First-principles data

We ran DFT-r2SCAN on orthorhombic MnIr5 (space group Cmmm, No. 65) and found that its site moments (Mn) is 3.40 μB.
We ran r2SCAN+U on monoclinic Rb3CdFe2F9 (space group C2, No. 5) and found that its nearest neighbours (Fe–F) is 2.01 Å, its nearest neighbours (Cd–F) is 2.20 Å and its nearest neighbours (Rb–F) is 2.96 Å.
When LaAg5Al2 (space group Immm) is calculated with DFT-r2SCAN, the elastic constant (C11) is 98.5 GPa, the elastic constant (C12) is 65.7 GPa, the elastic constant (C13) is 68.0 GPa, the elastic constant (C22) is 142 GPa, the elastic constant (C23) is 61.7 GPa and the elastic constant (C33) is 114 GPa.
We ran r2SCAN+rVV10 on rhombohedral BaSrIrCu (space group R3m, No. 160) and found that its resistivity times mean free path along worst axis is 56.2 ×10⁻¹⁶ Ω m².
When YAu11Ga (space group C2/m) is calculated with DFT-r2SCAN, the plasma frequency is 4.93 eV, the rms Fermi velocity is 7.40 ×10⁵ m/s, the resistivity times mean free path is 15.9 ×10⁻¹⁶ Ω m², the lowest plasma frequency is 4.22 eV, the highest plasma frequency is 5.58 eV and the resistivity times mean free path along best axis is 13.3 ×10⁻¹⁶ Ω m².
When monoclinic BaCa2F6 (space group C2/m, No. 12) is calculated with r2SCAN with spin–orbit coupling, the valence spin splitting is 0.00 meV, the valence spin splitting coefficient α is 0.00 eV Å, the conduction spin splitting is 0.00 meV and the conduction spin splitting coefficient α is 0.00 eV Å.
When hexagonal Sc5Pt9Si7 (space group P-6, No. 174) is calculated with DFT-r2SCAN, the states at the Fermi level per eV per atom of its element (Sc 3d) is 0.27, the states at the Fermi level per eV per atom of its element (Pt 5d) is 0.080 and the states at the Fermi level per eV per atom of its element (Si 3p) is 0.14.
We ran DFT-r2SCAN on orthorhombic CaRuGa4 (space group Pmma, No. 51) and found that its mean Bader basin volume (Ca) is 13.9 Å³, its mean Bader basin volume (Ru) is 20.2 Å³ and its mean Bader basin volume (Ga) is 18.9 Å³.
When monoclinic TiGeSe6 (space group C2/m, No. 12) is calculated with r2SCAN+rVV10, the bulk over shear modulus is 1.63, the longitudinal sound speed is 3.20 km/s, the transverse sound speed is 1.86 km/s, the mean sound speed is 2.06 km/s, the Debye temperature is 214 K and the minimum lattice thermal conductivity is 0.47 W/(m K).
We ran DFT-r2SCAN on tetragonal Zr3S (space group I-4, No. 82) and found that its reflectance (450 nm) is 55 %, its reflectance (550 nm) is 57 %, its reflectance (633 nm) is 58 % and its reflectance (650 nm) is 58 %.
We ran DFT-r2SCAN on Sr3Rh2O6 (space group R-3c) and found that its quadrupole coupling size (O) is 5.54 MHz and its highest NQR line (O) is 1.63 MHz.
When TiIr2Ga2 (space group Pmmn) is calculated with DFT-r2SCAN, the states at the Fermi level per eV per atom of its element (Ti 3d) is 0.65, the states at the Fermi level per eV per atom of its element (Ir 5d) is 0.31, the states at the Fermi level per eV per atom of its element (Ga 4s) is 0.042 and the states at the Fermi level per eV per atom of its element (Ga 4p) is 0.30.
We ran DFT-HSE06 on orthorhombic Pr2Ta3O8Se2 (space group Pnnm, No. 58) (remark: 4f levels left out) and found that its theoretical least direct gap is 2.02 eV, its theoretical band gap with spin-orbit coupling is 1.96 eV and its theoretical least direct gap with spin-orbit coupling is 1.98 eV.
When cubic Rb2GaCrF6 (space group Fm-3m, No. 225) is calculated with r2SCAN+U, the volume is 17 Å³ per atom.
We ran r2SCAN+rVV10 on monoclinic Cs3PmDy2Te6 (space group C2/m, No. 12) and found that its hole mass (along a) is 0.38 m_e, its hole mass (along b) is 0.38 m_e and its hole mass (normal to the ab plane) is 2.6 m_e.
We ran DFT-r2SCAN on monoclinic Na3ScAs2Se6 (space group C2/m, No. 12) and found that its electron density of states mass is 1.5 m_e, its effective density of conduction states at 300 K is 4.5e+19 per cm³, its distance to the next conduction band is 0.34 eV, its hole mass is 0.53 m_e, its hole density of states mass is 1.4 m_e and its effective density of valence states at 300 K is 4.1e+19 per cm³.
When C5H12N2O3 (space group P2/c) is calculated with r2SCAN with spin–orbit coupling, the valence spin splitting is 0.00 meV, the valence spin splitting coefficient α is 0.00 eV Å, the conduction spin splitting is 0.00 meV and the conduction spin splitting coefficient α is 0.00 eV Å.
When orthorhombic Zr4V4Ni3Ru (space group Amm2, No. 38) is calculated with DFT-r2SCAN, the nearest neighbours (Ni–Ni) is 2.46 Å, the nearest neighbours (V–Ni) is 2.46 Å, the nearest neighbours (V–Ru) is 2.50 Å and the nearest neighbours (Zr–Ni) is 2.93 Å.
When tetragonal Sc5ZrAl4 (space group P4/mmm, No. 123) is calculated with DFT-r2SCAN, the elastic constant (C11) is 109 GPa, the elastic constant (C12) is 55.9 GPa, the elastic constant (C13) is 73.1 GPa, the elastic constant (C33) is 92.4 GPa, the elastic constant (C44) is 92.2 GPa and the elastic constant (C66) is 79.9 GPa.
We ran r2SCAN+U on hexagonal CsCrF4 (space group P-62m, No. 189) and found that its shear modulus is 21.7 GPa, its Young's modulus is 54.2 GPa, its Poisson ratio is 0.25, its density is 4.19 g/cm³, its hydrostatic bulk modulus is 32.1 GPa and its universal anisotropy index is 1.6.
When monoclinic Co2TaTe6 (space group C2/m, No. 12) is calculated with r2SCAN+rVV10, the resistivity times mean free path along worst axis is 174 ×10⁻¹⁶ Ω m².
We ran DFT-r2SCAN on monoclinic Li2TaO3 (space group C2/m, No. 12) and found that its hole mass (along b) is 1.4 m_e, its hole mass (at 11° from the normal to the bc plane) is 1.4 m_e and its hole mass (at 11° from c) is 8.2 m_e.
When NaIn2PuI6 (space group R3) is calculated with r2SCAN+rVV10, the volume is 42 Å³ per atom.
When orthorhombic BaAgIn3 (space group Cmcm, No. 63) is calculated with DFT-r2SCAN, the formation energy is -0.5 eV per atom.